The initial uptake of bis(ethylcyclopentadienyl)ruthenium after the inhibitor trimethoxy(phenyl)silane (100 Pa; a full layer wherever it stays) on bare TiN(100) versus amorphous Si3N4 with 4.3 NH2 and 4.3 NH per nm² (precursor at 10 Pa) was studied in transition-state theory on rev-vdW-DF2//r²SCAN+rVV10 (no better than guessing on published processes) (remark: this method missed its lab check on sticking probabilities; first steps on ideal surfaces, not a film's selectivity; one patch of a glass that a learned potential made; the limits are for a further step that takes 1 s or no time; the slab has a lower form; this approach missed its lab check on selectivity; uptake on Si3N4 is rough; uptake on TiN(100) may be too low), where its lower limit of log10 of the uptake rate on TiN(100) over that on Si3N4 (250 °C) equals 12.1, its lower limit of log10 of the uptake rate on TiN(100) over that on Si3N4 (350 °C) equals 10.2, its upper limit of log10 of the uptake rate on TiN(100) over that on Si3N4 (250 °C) equals 15.2 and its upper limit of log10 of the uptake rate on TiN(100) over that on Si3N4 (350 °C) equals 12.9.